First-principles data

Calculations on tetragonal (P42/nmc) HfO2 with C on 3.12% of the cation sites (stress-free, one quasi-random Hf31CO64 cell) with r2SCAN+rVV10 (remark: the tetragonal cell is distorted, and is tetragonal only on average) yield an effective coordination number of C of 3.0, a mean bond length of C of 1.295 Å, an effective coordination number of Hf of 6.5, a mean bond length of Hf of 2.126 Å, an effective coordination number of O of 3.2 and a mean bond length of O of 2.087 Å.
Calculations on the antipolar Pbca phase of Hf<sub>0.5</sub>Zr<sub>0.5</sub>O<sub>2</sub> with 12.5% C substitution on the cation sublattice (zero stress, one Hf<sub>14</sub>Zr<sub>14</sub>C<sub>4</sub>O<sub>64</sub> special quasirandom structure (SQS)) with r2SCAN+rVV10 yield an effective coordination number of C of 3.0, a mean bond length of C of 1.286 Å, an effective coordination number of Hf of 6.4, a mean bond length of Hf of 2.119 Å, an effective coordination number of Zr of 6.3 and a mean bond length of Zr of 2.129 Å.
Calculations on C-doped polar orthorhombic ZrO<sub>2</sub> (Pca2₁) with C on 3.12% of cation sites (zero stress, one Zr<sub>31</sub>CO<sub>64</sub> special quasirandom structure (SQS)) with r2SCAN+rVV10 yield an effective coordination number of C of 3.0, a mean bond length of C of 1.288 Å, an effective coordination number of Zr of 6.7, a mean bond length of Zr of 2.143 Å, an effective coordination number of O of 3.2 and a mean bond length of O of 2.100 Å.
With r2SCAN+rVV10, we obtain for C-doped m-Hf<sub>0.5</sub>Zr<sub>0.5</sub>O<sub>2</sub> (P21/c), 6.25 cat% C (zero stress, one Hf<sub>15</sub>Zr<sub>15</sub>C<sub>2</sub>O<sub>64</sub> special quasirandom structure (SQS)) an effective coordination number of C of 3.0, a mean bond length of C of 1.284 Å, an effective coordination number of Hf of 6.7, a mean bond length of Hf of 2.127 Å, an effective coordination number of Zr of 6.6 and a mean bond length of Zr of 2.135 Å.
With r2SCAN+rVV10, we obtain for monoclinic (P21/c) HfO2 with C on 12.5% of the cation sites (stress-free, one quasi-random Hf28C4O64 cell) an effective coordination number of C of 3.0, a mean bond length of C of 1.288 Å, an effective coordination number of Hf of 6.3, a mean bond length of Hf of 2.109 Å, an effective coordination number of O of 2.8 and a mean bond length of O of 1.949 Å.
Calculations on AlN:Hf,C (rock salt, Hf cation fraction 4.17%, C anion fraction 4.17%) (zero stress, one Al<sub>46</sub>Hf<sub>2</sub>C<sub>2</sub>N<sub>46</sub> special quasirandom structure (SQS)) with r2SCAN+rVV10 yield an effective coordination number of C of 5.9 and a mean bond length of C of 2.042 Å.
Calculations on anion-substituted wurtzite AlN with 4.17 C and 4.17 O atoms per 100 anion sites (fully relaxed Al<sub>48</sub>C<sub>2</sub>N<sub>44</sub>O<sub>2</sub> supercell) with r2SCAN+rVV10 yield an effective coordination number of C of 4.0 and a mean bond length of C of 1.893 Å.
Calculations on the antipolar Pbca phase of HfO<sub>2</sub> with 6.25% C substitution on the cation sublattice (zero stress, one Hf<sub>30</sub>C<sub>2</sub>O<sub>64</sub> special quasirandom structure (SQS)) with r2SCAN+rVV10 yield an effective coordination number of C of 3.0, a mean bond length of C of 1.289 Å, an effective coordination number of Hf of 6.7, a mean bond length of Hf of 2.128 Å, an effective coordination number of O of 3.1 and a mean bond length of O of 2.044 Å.